Computed values

Within transition-state theory on r2SCAN+rVV10, one CO2 molecule in low-density amorphous SiO2 (at the limiting constriction of one model cell, a ring with 9 Si and 9 O, centered 2.81 Å from the closest atom of the gas-free glass, tightest contact O–O at 2.72 Å) (remark: not checked against measurements; the glass is a bond-switching model; uncertain by an order of magnitude or more; a real film may be far more permeable) is found to have a log10 of the permeability in mol/(m s Pa) (that cell's, dilute gas, 200 °C) of -12.5, a log10 of the permeability in mol/(m s Pa) (that cell's, dilute gas, 400 °C) of -13.1 and a log10 of the permeability in mol/(m s Pa) (that cell's, dilute gas, 900 °C) of -13.7.
One NH3 molecule in amorphous SiOCN containing 11 atomic percent hydrogen (modeled as Si40O40N18C10H14) (at one cell's bottleneck, in a ring of 8 Si, 2 C, 1 N and 5 O atoms, centred 2.22 Å from the nearest atom of the undisturbed glass, closest contact H to N 1.91 Å) was studied in transition-state theory on r2SCAN+rVV10 (remark: not checked against measurements; the glass is a bond-switching model; uncertain by an order of magnitude or more; a real film may be far more permeable), where its log10 of the permeability in mol/(m s Pa) (that cell's, dilute gas, 200 °C) equals -20.8 and its log10 of the permeability in mol/(m s Pa) (that cell's, dilute gas, 400 °C) equals -19.2.
Within transition-state theory on r2SCAN+rVV10, one CO2 molecule in carbon-bridged OSG (SiCOH) with bridging CH2:O = 1:3 (model Si32C16O48H32) (at the limiting constriction of one model cell, a ring with 7 Si and 7 O, centered 2.45 Å from the closest atom of the gas-free glass, tightest contact O–H at 2.58 Å) (remark: not checked against measurements; the glass is a bond-switching model; may hold only below about 10^4 Pa; uncertain by an order of magnitude or more; a real film may be far more permeable) is found to have a log10 of the permeability in mol/(m s Pa) (that cell's, dilute gas, 25 °C) of -17.8.
Within transition-state theory on r2SCAN+rVV10, one NH3 molecule in amorphous silicon oxycarbide with 9% C and no H (modelled as Si42C10O64) (at one cell's bottleneck, in a ring of 9 Si and 9 O atoms, centred 2.38 Å from the nearest atom of the undisturbed glass, closest contact H to O 2.22 Å) (remark: not checked against measurements; the glass is a bond-switching model; may hold only below about 10^-3 Pa; for the intact gas, which may also react with the glass; uncertain by an order of magnitude or more; a real film may be far more permeable) is found to have a log10 of the permeability in mol/(m s Pa) (that cell's, dilute gas, 25 °C) of -20.8.
One HCl molecule in hydrogenated amorphous carbon (a-C:H) with 36% H (modelled as C96H54) was studied in transition-state theory on PBE0-D3(BJ) on r2SCAN+rVV10 geometries (remark: not checked against measurements; the glass is a bond-switching model; for the intact gas, which may also react with the glass; uncertain by an order of magnitude or more; a real film may be far more permeable; in some cells a lower path may be missing), where its log10 of the permeability in mol/(m s Pa) (dilute gas, 200 °C, median over 5 cells) equals -38.7 and its log10 of the permeability in mol/(m s Pa) (dilute gas, 400 °C, median over 5 cells) equals -31.7.
Within transition-state theory on r2SCAN+rVV10, one NH3 molecule in amorphous-phase Si4O5N2 (at one cell's bottleneck, in a ring of 7 Si, 2 N and 5 O atoms, centred 1.79 Å from the nearest atom of the undisturbed glass, closest contact N to Si 1.80 Å) (remark: not checked against measurements; a learned potential made the glass; bonds of the glass change; may hold only below about 10^-3 Pa; uncertain by an order of magnitude or more; a real film may be far more permeable) is found to have a log10 of the permeability in mol/(m s Pa) (that cell's, dilute gas, 25 °C) of -35.9.
One H2 molecule in low-k organosilicate glass (SiCOH) with a 1:1 CH3:Si ratio (Si22C22O33H66 supercell) was studied in transition-state theory on PBE0-D3(BJ) on r2SCAN+rVV10 geometries (remark: not checked against measurements; the glass is a bond-switching model; uncertain by an order of magnitude or more; a real film may be far more permeable), where its log10 of the permeability in mol/(m s Pa) (dilute gas, 25 °C, median over 5 cells) equals -15.3, its log10 of the permeability in mol/(m s Pa) (dilute gas, 200 °C, median over 5 cells) equals -14.3 and its log10 of the permeability in mol/(m s Pa) (dilute gas, 400 °C, median over 5 cells) equals -13.7.
One Kr atom in amorphous Si28B6P4O75 (BPSG, 3 B : 2 P : 14 Si) was studied in transition-state theory on PBE0-D3(BJ) on r2SCAN+rVV10 geometries (remark: not checked against measurements; the glass is a bond-switching model; uncertain by an order of magnitude or more; a real film may be far more permeable; in some cells counted from a lower form of the glass), where its log10 of the permeability in mol/(m s Pa) (dilute gas, 25 °C, median over 5 cells) equals -42.0, its log10 of the permeability in mol/(m s Pa) (dilute gas, 200 °C, median over 5 cells) equals -31.8, its log10 of the permeability in mol/(m s Pa) (dilute gas, 400 °C, median over 5 cells) equals -26.5 and its log10 of the permeability in mol/(m s Pa) (dilute gas, 900 °C, median over 5 cells) equals -21.2.
One Kr atom in amorphous SiBCN containing 8 atomic percent hydrogen (modeled as Si28B24N54C8H10) (at the diffusion bottleneck of one model cell, within a ring of 4 silicon, 3 boron and 7 nitrogen atoms, centred 1.6 Å from the nearest atom of the undistorted glass, with a closest contact of 2.17 Å between Kr and B) was studied in transition-state theory on r2SCAN+rVV10 (remark: not checked against measurements; the glass is a bond-switching model; uncertain by an order of magnitude or more; a real film may be far more permeable), where its log10 of the permeability in mol/(m s Pa) (that cell's, dilute gas, 200 °C) equals -76.2 and its log10 of the permeability in mol/(m s Pa) (that cell's, dilute gas, 400 °C) equals -57.9.
Within transition-state theory on r2SCAN on r2SCAN+rVV10 geometries, one NO molecule in OSG (SiCOH) with two methyl groups per three Si atoms (modeled as Si27C18O45H54) (remark: not checked against measurements; the glass is a bond-switching model; the search can miss sites where the gas takes an electron or reacts; uncertain by an order of magnitude or more; a real film may be far more permeable; in some cells one of the path's saddles is unconfirmed, so the barrier may be too low, or the top is approximate, as no saddle converged, or what the saddle joins is unconfirmed) is found to have a log10 of the permeability in mol/(m s Pa) (dilute gas, 25 °C, median over 5 cells) of -19.4, a log10 of the permeability in mol/(m s Pa) (dilute gas, 200 °C, median over 5 cells) of -17.6 and a log10 of the permeability in mol/(m s Pa) (dilute gas, 400 °C, median over 5 cells) of -16.6.
One H2O molecule in amorphous-phase Al2SiO5 was studied in transition-state theory on r2SCAN+rVV10 (remark: not checked against measurements; a learned potential made the glass; for the intact gas, which may also react with the glass; uncertain by an order of magnitude or more; a real film may be far more permeable; in some cells a lower path may be missing, or one of the path's saddles is unconfirmed, so the barrier may be too low), where its log10 of the permeability in mol/(m s Pa) (dilute gas, 200 °C, median over 5 cells) equals -25.7, its log10 of the permeability in mol/(m s Pa) (dilute gas, 400 °C, median over 5 cells) equals -22.9 and its log10 of the permeability in mol/(m s Pa) (dilute gas, 900 °C, median over 5 cells) equals -20.0.
Within transition-state theory on r2SCAN on r2SCAN+rVV10 geometries, one HF molecule in hydrogenated amorphous silicon carbonitride (SiCN:H) with 21% H (modelled as Si46N32C26H28) (remark: not checked against measurements; the glass is a bond-switching model; may hold only below about 10^-1 Pa; for the intact gas, which may also react with the glass; may be too low, as a cell with no path isn't counted; uncertain by an order of magnitude or more; a real film may be far more permeable; in some cells the gas reacts beyond the saddle, or one of the path's saddles is unconfirmed, so the barrier may be too low) is found to have a log10 of the permeability in mol/(m s Pa) (dilute gas, 25 °C, median over 3 cells) of -23.8.